Calculated properties

Within r2SCAN, the (1 0 0) face of alpha-magnesium orthosilicate (Mg-terminated, with 2 O beneath, from the bulk band edges) is found to have an ionization potential of 5.88 eV. The (1 1 0) face of BiAgK2 (space group Cmcm) (K-terminated, with Bi beneath, from the bulk band edges) was studied in HSE06, where its ionization potential equals 2.82 eV.